DFT (r2SCAN) predicts that PtGeSe (P2₁3) has a r2SCAN high-frequency relative permittivity of 20.10. DFT (r2SCAN) predicts that CdZn₃O₄ (P2₁) has a r2SCAN high-frequency relative permittivity of 4.93. DFT (r2SCAN) predicts that alpha′-tetraphosphorus triselenide has a r2SCAN high-frequency relative permittivity of 5.30. DFT (r2SCAN) gives Y₂ZnF₈ (I4̄) a r2SCAN high-frequency relative permittivity of 2.27. DFT (r2SCAN) predicts that La2O2(CN2) (Cmce) has a r2SCAN high-frequency relative permittivity of 4.33. DFT (r2SCAN) predicts that Sc4Se3SCl4 (Cmm2) has a r2SCAN high-frequency relative permittivity of 5.37. DFT (r2SCAN) gives KNa₂Cu₂AgP₂ (P2/c) a r2SCAN high-frequency relative permittivity of 9.63. DFT (r2SCAN) predicts that AgCu₂TaSe₄ (P4̄2m) has a r2SCAN high-frequency relative permittivity of 6.00. DFT (r2SCAN) gives Li₂TiTeO₆ (Pnn2) a r2SCAN high-frequency relative permittivity of 4.18. DFT (r2SCAN) gives Ba₂(O₂)(OH)₂ (C2/m) a r2SCAN high-frequency relative permittivity of 2.96. DFT (r2SCAN) gives 1T-zirconium disulfide a r2SCAN high-frequency relative permittivity of 8.10. In experiments on it, the electronic permittivity is 9.23 (CdI2 type, in the basal plane, 298 K, infrared reflectance). DFT (r2SCAN) predicts that Bi₄Se₃S₃ (Pmc2₁) has a r2SCAN high-frequency relative permittivity of 13.61.